DFT results

DFT (r2SCAN) predicts that an O vacancy with added H near the interface of amorphous HfO2 on amorphous Al2O3 (0.1 Å into the amorphous Al2O3 from interface 1) (remark: one site in one model; a lower structure may be missing; the passivant doesn't stay bonded at the defect; binding against interstitial H probably comes from the glass's unlike sites, not an attraction; its depth differs with its charge; not checked against measurements) has an energy to release H to an interstitial site 4.6 Å into amorphous Al₂O₃, Fermi level at mid-gap of amorphous HfO₂ of 0.49 eV.